First-principles data

FeB, slab cut parallel to the (001) plane, around 8 angstroms thick, outermost iron swapped out for nickel
functional: DFT (PBEsol)
magnetic moment per atom: 0.59 μB per atom

Mn8Ru4SiGe3 in P-43m
functional: SevenNet-l3i5 (machine-learned potential)
heat of formation: -0.26 eV per atom

antifluorite Li2Se in Fm-3m, (1 1 1) surface, 17.2 Å slab
functional: HSE06 hybrid DFT
ionization potential: 5.16 eV

ScGaAlInO6 in R3
functional: DFT-LDA
m_e*: 0.35 m_0

Li2SbAsO6 in R3
functional: SevenNet-l3i5 (machine-learned potential)
volume: 10.9 Å^3/atom

Ti2OS2 in P-6m2, (11-20) surface, 6.7 Å film
functional: DFT (PBEsol)
near-Fermi-level density of states (DOS, window half-width ≈ 0.2 eV): 0.620 states/eV per atom

orthorhombic LaScO3 in Pnma, (0 0 1) surface, 11.3 Å slab
functional: r²SCAN+D3(BJ)-ATM
EA: 1.68 eV

CuGaW2O8 in C2/c
functional: DFT (PBEsol)
volume: 10.7 Å^3/atom